crystal, system, functional, average DOS within approximately ±0.2 eV of the Fermi level [states/eV per atom]
PtSiY2, "(001)-oriented film, about 7 Å thick (on the ordered crystal's own axes), with Sc for the outermost Y", DFT (PBEsol), 0.519